- clean (0001) surface of ruthenium, C atom (bonded to H and 2 C, and to Ru of the surface; one of 2 alike) of intact adsorbed Mo(C6H6)2, areal coverage of 0.99 per square nanometer: r²SCAN+rVV10 (remark: partly dissociated, with a bond stretched by over 18%; at best metastable, as a reacted form is lower) length of the C–H bond 1.10 Å, C-C bond length (min) 1.45 Å, C-C bond length (max) 1.46 Å, carbon–ruthenium bond distance to the surface 2.18 Å, height z (z = 0 at the top heavy atom of the adsorbate-free surface) 2.2 Å